First-principles data

Within HSE, oxygen vacancy near the a-Al2O3/a-InGaZn4O7 interface (depth in a-Al2O3 = 0.4 Å, relative to interface 2) (remark: one site in one model; one charge is only metastable; a nearby site is lower; a lower state of another sort isn't counted; includes a wider rearrangement of the stack; an unsure charge correction; a lower structure may be missing; this method missed its lab check) is found to have a (+2/+1) charge transition level above the a-InGaZn4O7 VBM of 3.92 eV and a (+2/0) charge transition level above the a-InGaZn4O7 VBM of 3.07 eV.
Within r²SCAN, oxygen vacancy near the a-HfO2/a-InGaZn4O7 interface (6.6 Å deep in the a-InGaZn4O7 layer measured from interface 2, bonded to 1 Ga, 1 In and 2 Zn) (remark: one site in one model; a metastable level in HSE06; the glass itself may hold the carrier; the same calculation in HSE06 missed its lab check) is found to have a (+1/0) charge transition level above the a-InGaZn4O7 VBM of 1.08 eV.